Calculated properties

Al₂TeS (space group C2/m, No. 12) by r2SCAN+D3(BJ) → electron band mass 0.45 m₀
Na₂SnCl₅F (space group Cm, No. 8) by DFT-PBEsol → electron band mass 0.59 m₀
GaAlB₂As₄ (space group Amm2, No. 38) by DFT-PBEsol (remark: doubtful) → electron band mass 0.27 m₀
Sr2CaSnSe4 (space group P2/m) by DFT (r2SCAN) (remark: doubtful) → electron band mass 0.32 m₀